β-Ga2O3 (space group C2/m), Zn on Ga's site next to Zr on Ga's site, charge +1, spin 1/2, on the Ga site with 4 O at a mean 1.84 Å and the Ga site with 6 O at a mean 2.00 Å, about C1 symmetry, nucleus: Zn with 4 O at 1.90 to 1.98 Å, part of the defect, 1.98 Å from the atom with the most spin | DD-PBE0 on HSE06 geometries (remark: the isotropic part lacks core polarization) | isotropic part of the zinc-67 hyperfine coupling: -10.9 MHz | axial hyperfine parameter b(⁶⁷Zn) (where A∥ = a + 2b): -1.13 MHz